According to DFT (r2SCAN), Au3 S2 Se2 Ta1 [#35] has an electron effective mass m* of 0.21 m_e. According to DFT (LDA), Bi1 Ni1 (100) [#63] (slab thickness = 5.5 Å) (remark: doubtful) has a D(E) averaged from about 0.2 eV below to about 0.2 eV above E$_{F}$ of 0.572 states/eV per atom.